Task: estimate the rSCAN result for an isolated sheet of ClITl2 (+6% in-plane biaxial strain).
Answer: strain energy 27.53 meV per atom and mean normal membrane stress (tension positive) 1.098 N/m

Q: What does PBE give for AlNZr2 MAX phase (+1% isotropic strain within the (0001) plane)?
A: The lattice strain perpendicular to the (0001) planes is -0.703 %.

Q: What does PBE give for orthorhombic copper(II) sulfate (CuSO4) [Pmn21]?
A: The DOS near E_F (about ±0.4 eV) is 0.369 states/eV per atom, the spin polarization near E_F is -26.36 % and the maximum atom-resolved spin moment is 0.345 Bohr magnetons.
In experiments on CuSO4 (Pnma), the ordered moment is 0.83 μB (for Cu, 4.2 K).

Task: estimate the PBEsol result for monoclinic HfO5Ti2 [Cm] (-1.2% isotropic strain within the (001) plane).
Answer: DOS near E_F (about ±0.4 eV) 0.322 states/eV per atom, strain energy 3.875 meV per atom and mean in-plane stress σ_∥ (positive = tensile) -4.588 GPa

Task: estimate the PBEsol result for rhombohedral GeIr8Si7 [R3].
Answer: density 14.02 g/cc, average nearest-neighbour interatomic distance 2.469 Å, a-axis lattice constant 6.703 Å, lattice constant c 16.50 Å and average nearest-neighbor distance at the 13-coordinate Ir site 2.734 Å

Q: What does PBEsol give for trigonal O2SSr3 [P-3m1]?
A: The density is 4.567 g/cc, the average nearest-neighbour interatomic distance is 2.668 Å, the a-axis lattice constant is 3.810 Å, the lattice constant c is 9.455 Å and the average nearest-neighbor distance at the 6-coordinate Sr site is 2.711 Å.

Task: estimate the WC result for LiMgPdSn-type CoFeRuSi (remark: doubtful).
Answer: DOS near E_F (about ±0.2 eV) 0.487 states/eV per atom and spin polarization near E_F -31.91 %

Q: What does PBEsol give for Fe3Pt2Ni3 [Pmmm] (-1% biaxial strain in the (010) plane)?
A: The a-axis lattice constant is 3.596 Å, the b-axis lattice constant is 3.703 Å, the lattice constant c is 7.158 Å, the density is 12.78 g/cc, the average nearest-neighbour interatomic distance is 2.535 Å and the shortest Pt–neighbor distance in the first coordination shell is 2.530 Å.